Q: What does SG4 give for the (100) surface of HfNiGe in Pnma (9.7 Å film) (remark: doubtful: it includes the strain energy of another functional's geometry)?
A: The surface energy σ is 2.58 J/m^2.

Task: estimate the LDA result for PtNi₂(010) in Cmcm, No. 63 (11.0 Å film) (remark: doubtful: it includes the strain energy of another functional's geometry).
Answer: surface energy σ 2.48 J/m^2

Q: What does MACE-MPA-0 (machine-learned potential) give for Ga₂SbS₄(100) in I4/m, No. 87 (7.2 Å film)?
A: The surface energy σ is 0.07 J/m^2.

Q: What does LDA give for the (001) facet of Mg₅Ga₂ (pentamagnesium digallide) in C2/c, No. 15 (9.1 Å film) (remark: doubtful: it includes the strain energy of another functional's geometry)?
A: The surface energy σ is 0.90 J/m^2.

Task: estimate the HSEsol+SOC result for CaY₂Se₄(110) in Imma, No. 74 (5.8 Å film) (remark: doubtful: it includes the strain energy of another functional's geometry).
Answer: surface energy σ 0.44 J/m^2

Task: estimate the PBEsol result for V₇Co₆(101̄1) in R3̄m, No. 166 (11.9 Å film).
Answer: surface energy σ 3.35 J/m^2

Q: What does PBEsol give for the (100) surface of V3W3Mo2 in Immm (4.6 Å film)?
A: The surface energy σ is 3.71 J/m^2.

Task: estimate the r2SCAN result for AuIn₂Sn₂Sb(112̄0) in R3̄m, No. 166 (10.7 Å film).
Answer: surface energy σ 0.29 J/m^2

Q: What does vdW-DF-cx give for Pd₃Ni(100) in I4/mmm, No. 139 (7.6 Å film) (remark: doubtful: it includes the strain energy of another functional's geometry)?
A: The surface energy σ is 2.21 J/m^2.

Task: estimate the LDA result for the (100) facet of VO₂ (vanadium dioxide) in I4/m, No. 87 (5.0 Å film) (remark: doubtful: it includes the strain energy of another functional's geometry).
Answer: surface energy σ 0.75 J/m^2

Q: What does PBEsol give for the (11-20) surface of Y4N3 in R-3m (6.9 Å film)?
A: The surface energy σ is 1.82 J/m^2.

Q: What does SevenNet-l3i5 (machine-learned potential) give for the (100) surface of AgCd2GaO4 in I-42m (7.7 Å film)?
A: The surface energy σ is 1.01 J/m^2.

Q: What does r2SCAN give for Zr₂Ti₂CrN₅(110) in I4mm, No. 107 (4.4 Å film) (remark: not the ground state)?
A: The surface energy σ is 1.39 J/m^2.

Task: estimate the r2SCAN result for Nb₂Pd(100) in I4/mcm, No. 140 (12.6 Å film).
Answer: surface energy σ 2.00 J/m^2

Q: What does MACE-MPA-0 (machine-learned potential) give for Ti₂Nb₂CN₃(110) in P4/mmm, No. 123 (10.8 Å film)?
A: The surface energy σ is 1.30 J/m^2.

Task: estimate the HSE06 result for MgMnF₄(001) in C2/c, No. 15 (7.3 Å film).
Answer: surface energy σ 0.52 J/m^2

Q: What does optPBE-vdW give for Zr₃O(101̄0) in R3̄c, No. 167 (4.8 Å film) (remark: doubtful: it includes the strain energy of another functional's geometry)?
A: The surface energy σ is 1.84 J/m^2.

Q: What does r2SCAN give for the (101) surface of VRu3Ge2 in P4/mmm (8.5 Å film)?
A: The surface energy σ is 2.16 J/m^2.

Q: What does PET-OMat-S (machine-learned potential) give for NaYTl₂Cl₆(112̄0) in R3̄, No. 148 (15.0 Å film)?
A: The surface energy σ is 0.20 J/m^2.

Task: estimate the HSE12+SOC result for the (11-20) surface of InAl3P2As2 in R3m (4.0 Å film) (remark: doubtful: it includes the strain energy of another functional's geometry).
Answer: surface energy σ 0.65 J/m^2

Q: What does HSE06 give for LiSbS(010) in P2₁/m, No. 11 (10.9 Å film) (remark: doubtful: it includes the strain energy of another functional's geometry)?
A: The surface energy σ is 0.48 J/m^2.

Task: estimate the PET-OMat-S (machine-learned potential) result for RuCoCu₂Al₅(010) in Imm2, No. 44 (6.2 Å film).
Answer: surface energy σ 1.07 J/m^2

Task: estimate the PBEsol result for the (311) surface of Co3Si in Pm-3m (10.4 Å film).
Answer: surface energy σ 2.74 J/m^2

Task: estimate the HISS result for CaNi₂Cu₄(101) in I4/mmm, No. 139 (3.8 Å film) (remark: doubtful: it includes the strain energy of another functional's geometry).
Answer: surface energy σ 1.48 J/m^2